First-principles data

Q: What does r²SCAN give for Bi12RuO20 (I23, No. 197)?
A: The D_calc is 9.08 g/cm^3.

Q: What does r²SCAN give for Sc7Sb (Fm-3m)?
A: The mean atomic volume is 24 Å^3/atom.

Task: estimate the r²SCAN result for Sc2PdSi (Amm2, No. 38).
Answer: absorption cross section per unit volume of a small sphere in water from 400 to 700 nm 18 μm²/μm³ and absorption cross section per unit volume of a small sphere in water from 700 to 1350 nm 5.4 μm²/μm³

Task: estimate the GW (G0W0 from r2SCAN) result for Pb7SnTe8 (Fm-3m, No. 225).
Answer: spectral weight of the quasiparticle peak at the VBM 0.77 and QP renormalization factor Z_CBM 0.78

Task: estimate the r²SCAN result for Ca4MgAu (C2/c, No. 15).
Answer: imaginary dielectric function ε2 (interband only) at 3 eV 2.3 and imaginary dielectric function ε2 (interband only) at 5 eV 3.2

Q: What does r²SCAN give for Au4GeP10 (R3m, No. 160)?
A: The imaginary dielectric function ε2 (interband only) at 3 eV is 15 and the imaginary dielectric function ε2 (interband only) at 5 eV is 12.

Q: What does r2SCAN+U give for Ba2NiNbO6 (Fm-3m)?
A: The magnetic moment is 0.1 μB per atom.

Q: What does r²SCAN give for Ti2Pd2Au (Cmcm)?
A: The first-neighbor distance r(Ti–Pd) is 2.62 angstrom and the first-neighbor distance r(Ti–Au) is 2.78 angstrom.

Q: What does r²SCAN give for Ba5Pd2Au (I4/mcm, No. 140)?
A: The formation energy from the elements is -0.5 eV atom⁻¹.

Q: What does r²SCAN give for K2EuNb2O7 (I4/mmm, No. 139)?
A: The computed band-gap energy is 0.0 eV.

Q: What does r²SCAN give for Ca3Sn13 (Amm2, No. 38)?
A: The mean atomic volume is 28 Å^3/atom.

Q: What does r²SCAN give for Pt2RhSb (P4/mmm, No. 123)?
A: The 5d-projected electron count per Pt site in the occupied bands is 9.0, the barycentre of the filled part of the Pt 5d band referenced to the Fermi energy is -3.78 eV, the 4d-projected electron count per Rh site in the occupied bands is 8.4, the barycentre of the filled part of the Rh 4d band referenced to the Fermi energy is -2.69 eV, the 5s-projected electron count per Sb site in the occupied bands is 1.6 and the barycentre of the filled part of the Sb 5s band referenced to the Fermi energy is -10.74 eV.